Simulation summary

Within r²SCAN+rVV10, monoclinic Cu(OH)Cl (space group P2<sub>1</sub>) is found to have a magnetic moment of 0.00 μB per atom.
Within r²SCAN+rVV10, CsCuCl2 (space group P1) is found to have a magnetic moment of 0.00 μB per atom.
tetragonal BaLaO<sub>2</sub>Br (space group I4<sub>1</sub>/amd) was studied in r²SCAN+D3, where its magnetic moment equals 0.00 μB per atom.
Within r²SCAN+U, monoclinic Cs<sub>4</sub>Ni<sub>2</sub>Ti<sub>2</sub>O<sub>9</sub> (space group C2) is found to have a magnetic moment of 0.00 μB per atom.